DFT results

Formula & Space group & Case & Theory & Remark & Result & expt. \\
\hline
chalcopyrite In0.5Ga0.5As & - & - & r²SCAN+SOC & - & calculated band gap 0.36 eV & In0.5Ga0.5As (alloy): band gap 0.8 eV (polycrystal, 100 K, direct, n = 5e16 to 2.5e18 cm-3, photoconductivity) \\
InGa3As2Bi2 & Amm2, No. 38 & - & r2SCAN meta-GGA & without LO-TO splitting & highest zone-center phonon frequency 220 cm⁻¹ & - \\
RhAg2Ga & P4/mmm, No. 123 & - & HSE06 hybrid DFT & doubtful: it includes the strain energy of another functional's geometry & formation energy -0.20 eV per atom & - \\
In4GaAsSb4 & Imm2, No. 44 & - & r2SCAN meta-GGA & - & formation energy -0.25 eV per atom & - \\
trigonal Se & P3121 & -2% biaxial strain in the (10-10) plane & rev-vdW-DF2 & - & energy relative to the unstrained cell 3.883 meV/atom; mean in-plane stress, positive in tension -1.184 GPa & - \\
Hf5Zn & P-62m, No. 189 & - & DFT (PBEsol) & - & volume 20.3 Å³ per atom & - \\
CsRb3K2As2 & P3m1, No. 156 & under uniaxial strain of +2% in the [0001] direction, other dimensions fixed & SevenNet-0 (machine-learned potential) & - & lowest optical phonon at the zone centre (negative if imaginary) 34.13 cm⁻¹ & - \\
BaSrCa2S4 & Cmmm, No. 65 & - & DFT (PBEsol) & - & hole mass (harmonic mean over directions) 0.499 m_e; shear modulus (Hill average) 33.71 GPa; Young's modulus (Hill average) 83.80 GPa; highest zone-centre vibration of the computed cell 273.7 cm⁻¹; energy of mixing from BaSr3S4 and BaCa3S4 in the Cmmm structure 32.90 meV/atom; Poisson's ratio (Hill average) 0.243 & - \\